Calculated properties

RPBE//rev-vdW-DF2 predicts that the reaction MoH((CH3)3CN)2Cl* + H* → Mo((CH3)3CN)2Cl* + H2* on Mo(110) (remark: a ligand is bound by another atom than usual; probably too high; only an estimate, as no saddle converged; further bonds break past the saddle) has a barrier height from the separately adsorbed reactants of 1.63 eV.